Computed values

## Al4Cu2Co (C2/m, No. 12)
HSE06 results
mean atomic volume: 13 Å^3/atom

## CsICl6 (R-3, No. 148)
DD-r2SCANH results
calculated direct gap E_g,dir: 4.409 eV
median optical transition energy: 6.826 eV

## TaK2Br6 (Fm-3m, No. 225)
PET-MAD-S 1.6 (machine-learned potential) results
remark: without LO-TO splitting
highest optical phonon frequency at Γ: 213 cm⁻¹

## BiZnSrF (P4/nmm, No. 129), biaxial ε_∥ = +1%, (001) plane
SevenNet-l3i5 (machine-learned potential) results
E_strain: 0.985 meV/atom
direction-averaged in-plane stress σ_ip (positive for tension): 0.642 GPa

## Ni3Fe8Mn (Pmmm, No. 47), under 5 GPa pressure
HSE06 results
DOS within ~0.4 eV of E_F: 0.274 states/eV per atom
spin polarization around the Fermi energy: -13.19 %
largest atomic spin magnetic moment: 3.884 μ_B

## Hf5Se4 (I4/m, No. 87)
SevenNet-0 (machine-learned potential) results
bulk modulus K: 76 GPa

## GaTlHf4N2 (P-6m2, No. 187)
r²SCAN results
mass density: 13.13 g/cm^3
average nearest-neighbour interatomic distance: 2.423 angstrom
a-axis length: 3.226 angstrom
c: 14.26 angstrom
Tl-site bond length averaged over the 12 nearest neighbours: 3.158 angstrom

## Pt3FeB4 (Pmm2, No. 25)
PBEsol results
DOS within ~0.2 eV of E_F: 0.348 states/eV per atom
spin polarization around the Fermi energy: -14.28 %
largest atomic spin magnetic moment: 0.868 μ_B
magnetocrystalline anisotropy energy E_MCA (positive favors an easy axis): -0.125 meV/atom
uniaxial magnetocrystalline anisotropy constant K_u (positive for easy axis): -2.022 MJ/m³
μ_orb of the most magnetic element: -0.023 μ_B

## Cs2Cu2HfSe4 (P1)
HSE06 results
calculated band gap: 1.8 eV

## Hg2Pb3S5 (C2/m, No. 12)
N12 results
electron effective mass: 0.21 m_0

## TiGeO4 (I-4)
PBEsol results
remark: doubtful: the pseudopotential, basis or grid may have caused an error
median optical transition energy: 7.563 eV

## InHf4C2Sb (P-6m2, No. 187)
SevenNet-l3i5 (machine-learned potential) results
Hill shear modulus: 50.62 GPa
polycrystalline Young's modulus (Hill): 134.2 GPa
stiffness matrix element C11: 204.6 GPa
stiffness matrix element C12: 95.28 GPa
stiffness matrix element C13: 92.01 GPa
stiffness matrix element C33: 191.2 GPa